HSE predicts that interstitial Pt in α-Al2O3 [R-3c] (charge +1, spin 1/2, about C1 symmetry, nucleus: O with 3 Al at 1.84 to 2.06 Å and 1 Pt at 2.05 Å, 2.05 Å from the atom with the most spin) has a p-projected spin magnetization within the atom's PAW sphere of 0.074 electrons.

ωB97M-V//r²SCAN+rVV10 gives O<sub>2</sub>/α-cristobalite SiO<sub>2</sub>(101) with 4.9 NH<sub>2</sub> nm⁻² (coverage 0.61 per nm², intact) (remark: not checked against measurements; the surface is metastable, as it has a lower form) an adsorption energy E<sub>ads</sub> (negative = exothermic) of -0.15 eV.

r²SCAN gives a Ga atom (bonded to 5 O at 1.90 to 2.00 Å) in amorphous In-Ga-Zn oxide (In:Ga:Zn = 2:1:3) (defect-free, quenched sample 3) (remark: such values missed their lab check; a learned potential made the glass) a ⁷¹Ga quadrupole coupling C_Q (eQV_zz/h) of 22.1 MHz and a quadrupole asymmetry parameter η of 0.26.

transition-state theory on PBEsol with r²SCAN+rVV10's prefactor predicts that a single Pt adatom on Ta(100) (remark: the same calculation in r2SCAN+rVV10 missed its lab check on barriers) has a Γ<sub>hop</sub> per path in the easiest direction at 25 °C of 8.3e-13 s⁻¹, a Γ<sub>hop</sub> per path in the easiest direction at 100 °C of 6.6e-08 s⁻¹, a Γ<sub>hop</sub> per path in the easiest direction at 250 °C of 0.025 s⁻¹ and a Γ<sub>hop</sub> per path in the easiest direction at 400 °C of 32 s⁻¹.

HSE06 ΔSCF on r²SCAN geometries predicts that Re<sub>Ti</sub> in rutile titanium(IV) oxide [P4<sub>2</sub>/mnm] (charge +3, atom: O with 1 Re at 1.86 Å and 2 Ti at 2.10 to 2.12 Å, 1.9 Å from the defect) (remark: such values missed their lab check) has an O 1s core-electron binding energy shift (ΔCEBE) relative to the pristine lattice of 0.79 eV.

HISS predicts that Rh<sub>Ga</sub> in gallium monoarsenide (net spin 1 μB at charge +1 and 2 μB at charge 0) (remark: the spin is unsure; such values missed their lab check) has a Franck–Condon relaxation energy in charge state +1 after a vertical transition from charge state 0 of 0.16 eV, a mean number of phonons emitted (Huang–Rhys factor) on relaxing in charge state +1 from the charge 0 geometry of 11, an energy of the effective phonon mode at charge +1, 1D configuration coordinate for the +1/0 transition of 14 meV, a Franck–Condon relaxation energy in charge state 0 after a vertical transition from charge state +1 of 0.17 eV, a mean number of phonons emitted (Huang–Rhys factor) on relaxing in charge state 0 from the charge +1 geometry of 11 and an energy of the effective phonon mode at charge 0, 1D configuration coordinate for the +1/0 transition of 15 meV.

RPBE//r²SCAN+rVV10 predicts that the reaction O-H* + O-AlMe(OiPr)* → (O)2Al(OiPr)* + CH4 (later ligand exchange; following O-H* + AlMe2(OiPr) → O-AlMe(OiPr)* + CH4; the grafted Al is bonded to one O and one OH of the surface) on amorphous Ta2O5 with 4.7 OH per nm² (1.27 nm² cell) (remark: not checked against measurements; may be largely strain; one patch of a glass that a learned potential made) has an E<sub>rxn</sub> to fully separated products of -0.64 eV, an E<sub>rxn</sub>, adsorbed final state, no desorption of -0.60 eV and an energy cost of desorbing the gaseous product from the surface of -0.04 eV.

r²SCAN predicts that Be<sub>Ga</sub>-v<sub>Sb</sub> in gallium(III) antimonide (charge +2, C3v symmetry) has an average Be–Sb bond length (3 bonds of the defect Be, 64-site supercell, single k-point) of 2.415 angstrom and a total spin magnetic moment of 0 μB.

RPBE//rev-vdW-DF2 gives the reaction CH3CH2OH* → CH3CHOH* + H* on Ru(0001) precovered with 1.9 (Cp) per nm² (1.59 nm² cell) (remark: the clean surface's cell may differ in width) a transition-state destabilization relative to the clean surface, both energies referenced to the gas (positive = less stable) of 0.42 eV.

r²SCAN+rVV10 gives the reaction C2H4(g) → C2H4* (addition to dangling bonds; one C atom bonds to each site) at the two atoms of one dimer (bare Ge and bare Ge) on otherwise chlorine-terminated Ge(001) 2x1 surface (2.56 nm² cell) a final-state C–Ge bond length (shorter of the two bonds formed) of 2.02 angstrom and a larger of the two new carbon–germanium bond lengths in the product structure of 2.02 angstrom.

r²SCAN on r²SCAN+rVV10 geometries gives a C atom (in C3NiO3; bonded to O and Ni, and to 3 W of the surface; one of 2 alike) of the adsorbed product of the step Ni(CO)4 → Ni(CO)3* + CO* on bare W(110) slab (coverage 0.88 per nm²) (remark: the product may have lower forms) an initial-state Bader charge of C (no core hole) of -0.05 e, a final-state partial charge on C from Bader analysis, including the charge of the core hole of -0.65 e, a Bader electrons gained by the adsorbate upon core-hole creation (overestimates the charge transfer) of 1.06 and an initial-state C 1s CLS range over like atoms (max − min) of 0.33 eV.

r²SCAN predicts that an O atom (bonded to 1 In and 2 Ga; 3.60 Å from the defect) at interstitial H (charge +1; as a hydroxyl; nearest metals Ga at 2.4 Å, In at 2.6 Å, Zn at 2.7 Å, Ga at 2.9 Å and Zn at 3.4 Å) in low-density amorphous InGaZnO<sub>4</sub> (5.24 g/cm³) (remark: such values missed their lab check; a learned potential made the glass) has an electric quadrupole coupling constant C_Q of the O-17 nucleus of 5.25 MHz and a quadrupole asymmetry parameter η of 0.28.

r²SCAN+rVV10 gives Si<sub>2</sub>Cl<sub>6</sub> at the clean hexagonal La<sub>2</sub>O<sub>3</sub>(0001) surface (coverage 0.83 per nm², intact) (remark: at best metastable, as a reacted form is lower in r2SCAN+rVV10) a Bader charge on the adsorbate (net, positive for electron loss) of 0.00 e and a shift in the local vacuum level above the surface upon adsorption of 1.60 eV.

binary-encounter-Bethe (BEB) theory on G0W0 levels//ωB97X-D3(BJ) predicts that gaseous GaCl3(PMe3) (name: trichloro(trimethylphosphine)gallium) (remark: not checked against measurements) has an electron energy at the ionization cross section maximum of 70 eV.

a mean-field microkinetic model on RPBE//rev-vdW-DF2 (worse than guessing on published processes) predicts that thermal ALD of MoSi2 on Si-terminated hexagonal MoSi2(10-11) from MoO2Cl2, then SiH3N(CH3)2 (doses: 10 Pa for 2 s then 100 Pa for 10 s, with 5 s purges) (remark: this model missed its lab check; some by-products' volatility is assumed; saturation is unsure, as dense layers rebuild the surface; no growth of MoSi2, with solid SiO2 favoured; that may be false, as this functional puts deposition too far uphill) has a net GPC (Mo, 100 °C) of 0.00 atoms/nm², a net GPC (Si, 100 °C) of 0.00 atoms/nm², a net GPC (Mo, 200 °C) of 0.00 atoms/nm², a net GPC (Si, 200 °C) of 0.00 atoms/nm², a net GPC (Mo, 300 °C) of 0.00 atoms/nm² and a net GPC (Si, 300 °C) of 0.00 atoms/nm².

LDA on PBEsol geometries gives cobalt atoms randomly occupying silicon lattice sites in dicobalt silicide [Pnma] (12.0 per 100 lattice sites, or 36% of the Si sites, begun with parallel moments) (remark: any ferromagnetism of this host is weak, and may not be real) an average local moment magnitude of 0.73 μB and a maximum magnitude of the on-site magnetic moment of 1.64 μB.

LAK with a full core hole on r²SCAN geometries predicts that an O atom (of a hydroxyl; neighbours Ga at 2.04 Å (which has 5 O), Zn at 2.08 Å (4 O); H at 0.979 Å; 0.98 Å from the defect) at interstitial H (charge +1; as a hydroxyl; nearest metals Ga at 2.4 Å, Zn at 2.5 Å, Zn at 2.6 Å, Zn at 2.8 Å and Ga at 2.9 Å) in Ga-Zn-O in the amorphous phase (Ga:Zn at. ratio 1:2) (1 eV broadening, energy scale calibrated to ZnO's measured peak) (remark: not checked against measurements; a learned potential made the glass; includes a lasting rearrangement of the glass) has an O K-edge absorption cross section at the 1st of 2 peaks of 1.05 Mb and an absolute height of the 2nd of 2 peaks in the oxygen K-edge absorption spectrum of 1.10 Mb.

BEEF-vdW on rev-vdW-DF2 geometries predicts that an ordered monolayer of the thiol C7H8S (R-SH → RS* + ½ H2, R = benzyl) on adsorbate-free Al(111) surface (4.84 molecules per nm², 2 per cell) (remark: this kind of calculation missed its lab check; such changes were mostly too negative; a thicker slab binds a little more weakly) has a coating-induced work function change of -0.70 eV.

optB88-vdW//rev-vdW-DF2 predicts that the reaction Si2Cl6* → SiCl2SiCl3* + Cl* on Co/Si-terminated CoSi(100) precovered with 2.6 Me-amd per nm² (1.56 nm² cell, Me-amd: N,N'-dimethylacetamidinate) (remark: the same calculation in rev-vdW-DF2 missed its lab check on clean surfaces' barriers; the saddle has no imaginary mode on a rigid slab; the clean surface's cell may differ in width) has a transition-state destabilization relative to the clean surface, both energies referenced to the gas (positive = less stable) of 0.25 eV.

r²SCAN gives Sc<sub>Hf</sub>-Sc<sub>Hf</sub> in ordered Hf<sub>0.5</sub>Zr<sub>0.5</sub>O<sub>2</sub> [Pc] (an ordered alloy, in its lowest form at each charge) (remark: the pair may not be bound; not checked against measurements) a (−2/0) transition level above the valence band of 0.49 eV, a dε(0/-2)/dP, referenced to the VBM of -5 meV/GPa and a pressure dependence of the (0/-2) level depth below E<sub>C</sub>, d(E<sub>C</sub> − E<sub>T</sub>)/dP of 18 meV/GPa.

RPBE//r²SCAN+rVV10 gives the reaction H2O(g) → OH* + H* (dissociative adsorption) at facing atoms of two dimer rows (bare Si and bare Si) on Si (001) 2x1 (clean surface) (2.36 nm² cell) (remark: not checked against measurements) a reactant E<sub>ad</sub> (negative for exothermic adsorption) of -0.45 eV.

r²SCAN+rVV10 gives the reaction O-H* + Mn(iPr-amd)2 → O-Mn(iPr-amd)* + HiPr-amd (first ligand exchange; iPr-amd = N,N'-diisopropylacetamidinato) on hydroxylated m-HfO<sub>2</sub>(-111) with 2.3 terminal and 2.3 bridging OH groups per nm² (1.31 nm² cell) (remark: not checked against measurements) a pre-reaction adsorption energy, negative when bound of -2.06 eV, a ΔE<sub>rxn</sub> from the separated reactants to the separated products of -1.16 eV, a ΔE<sub>rxn</sub> from the separated reactants to the separated products, at the most favourable site found of -1.30 eV, a reaction energy from separated reactants to adsorbed products, before desorption of -2.05 eV and an energy cost of desorbing the gaseous product from the surface of 0.89 eV.

r²SCAN gives an In atom (bonded to 6 O at 2.09 to 2.36 Å) in In-Ga-O in the amorphous phase (In:Ga at. ratio 1:2) (defect-free, quenched sample 8) (remark: such values missed their lab check, which had only other elements; a learned potential made the glass) a QCC C_Q for In-115 of -180 MHz and a quadrupole asymmetry parameter η of 0.54.

LDA predicts that antipolar orthorhombic (Pbca) ZrO2 with uncompensated vacancies on 3.12% of the O sites (clamped to the polar phase's (001) plane at +2% biaxial strain, in its own lowest orientation, Zr32O62 cell) (remark: not checked against measurements) has a pseudocubic short-axis length of 4.894 angstrom, a median of the three pseudocubic lattice parameters of 5.118 angstrom and a largest pseudocubic lattice parameter of 5.316 angstrom.

B3LYP-D4/C-PCM gives the second transition state in the aqueous cleavage of the Si-C bond of Si(OH)2F-CH3 (a cluster model of a low-k organosilicate) by water (helped by NH3) (3 further explicit waters, etchant at 1 mol/L, associative path; at this point: Si-C breaks and H transfer) a d(Si–C) for the bond to the leaving group of 2.458 angstrom and an imaginary frequency (absolute value) of 1308 1/cm.

r²SCAN gives an O vacancy with added N near the interface of amorphous SiO2 on amorphous InGaZnO4 (6.4 Å into the amorphous InGaZnO4 from interface 1) (remark: one site in one model; a nearby site is lower; a lower state of another sort isn't counted; a lower structure may be missing; the defect moves or rebonds away from this site; includes a wider rearrangement of the stack; an unsure charge correction; not checked against measurements) an E<sub>reaction</sub> (passivation, N<sub>2</sub> reservoir) at E<sub>F</sub> = E<sub>midgap</sub> of amorphous InGaZnO<sub>4</sub>, negative for exothermic of 0.11 eV and a passivation energy relative to NH<sub>3</sub> less 3/2 H<sub>2</sub>, E<sub>F</sub> at midgap of amorphous InGaZnO<sub>4</sub> (negative if exothermic) of 1.10 eV.

LAK on r²SCAN geometries gives a Ga atom (bonded to 5 O; to 4 O without the defect; 3.36 Å from the defect) at interstitial H (charge -1; as a hydroxyl; nearest metals Zn at 2.5 Å, In at 2.6 Å, In at 2.8 Å, In at 2.9 Å and In at 3.3 Å) in a-In–Ga–Zn–O with cation ratio In:Ga:Zn = 10:1:1 (remark: such values missed their lab check; a learned potential made the glass; it may ionize in a larger cell; metals trap two of the electrons, and in HSE06 such forms are almost never as stable as charge +1) a ⁷¹Ga quadrupole coupling C_Q (eQV_zz/h) of -12.2 MHz.

r²SCAN gives a Ga atom (with a share of the trapped electrons; neighbours O at 1.83, 1.98 and 2.03 Å; nearest metal In at 2.71 Å; 1.55 Å from the defect) at an O vacancy (charge 0; the missing O was bonded to 1 In and 2 Ga; nearest metals In at 1.2 Å, Ga at 1.6 Å, Ga at 3.2 Å, Ga at 3.3 Å and Ga at 3.4 Å) in a-In–Ga–Zn–O with cation ratio In:Ga:Zn = 1:4:1 (remark: not checked against measurements; a learned potential made the glass; includes a lasting rearrangement of the glass; with the core hole its sign may differ) a Ga 1s binding energy shift in the initial-state approximation, relative to the Ga mean in the pristine film of 0.06 eV and an initial-state ΔBE(Ga 1s) vs. the same atom without the defect of 0.07 eV.

HSE predicts that In<sub>Zr</sub> in monoclinic zirconium(IV) oxide (charge 0, spin 1/2, about C1 symmetry, nucleus: O with 2 Zr at 2.09 to 2.13 Å and 1 O at 2.33 Å, with the most spin) (remark: a lower, rearranged state exists) has a p-projected spin magnetization within the atom's PAW sphere of 0.546 electrons.

PBEsol ΔSCF on r²SCAN+rVV10 geometries gives a surface Ga atom (bonded to 3 F and 3 O; 1.5 Å below the adsorbate-free surface's top heavy atom) beside reacted HfCl4 (split into Cl3Hf (on F and Ga) and Cl (on Ga)) on fluorinated β-Ga2O3(010), with 2.9 terminal F and 8.7 bridging F per nm² (coverage 0.73 per nm²) (remark: its lab check passed, but had no case like this; the surface is metastable, as it has a lower form; its calibration, in a metal, may not carry over; other products may be lower) a Ga 2p3/2 BE (vs. E<sub>vac</sub> of the adsorbate-free surface, one-point calibration to experiment) of 1124.12 eV.

r²SCAN predicts that a Ga atom (bonded to 4 O; to 5 O without the defect; 3.76 Å from the defect) at an O vacancy holding two H (charge 0; as two H on metals; the missing O was bonded to 3 Ga; nearest metals Ga at 1.7 Å, Ga at 1.9 Å, Ga at 2.0 Å, Ga at 3.2 Å and Zn at 3.2 Å) in amorphous Ga-Zn oxide (Ga:Zn = 5:1) (remark: not checked against measurements; a learned potential made the glass; includes a lasting rearrangement of the glass; with the core hole its sign may differ) has a Ga 1s binding energy shift in the initial-state approximation, relative to the Ga mean in the pristine film of 0.19 eV and an initial-state ΔBE(Ga 1s) vs. the same atom without the defect of 0.06 eV.

HISS gives a silicon vacancy (V_Si) near the interface of SiO<sub>2</sub> with (110)-oriented Si<sub>0.75</sub>Ge<sub>0.25</sub> coherently strained to silicon (2.6 Å into the Si0.75Ge0.25 from interface 2, at a site bonded to 2 Ge + 2 Si) (remark: one site in one model; includes a wider rearrangement of the stack; the same calculation in HSE06 missed its lab check) a (0/-1) charge transition level above the VBM of Si<sub>0.75</sub>Ge<sub>0.25</sub> of 0.76 eV.